DFT results

HISS gives In (I4/mmm) a density of states within about 0.4 eV of the Fermi level of 0.358 states/eV per atom.